Rb$_4$Ac$_3$NpTe$_8$ [#166] by r2SCAN+rVV10 → formation energy relative to the convex hull 7 meV/atom, cohesive energy 4.16 eV/atom, density 5.64 g cm⁻³, E$_{form}$ (SOC) -1.653 eV/atom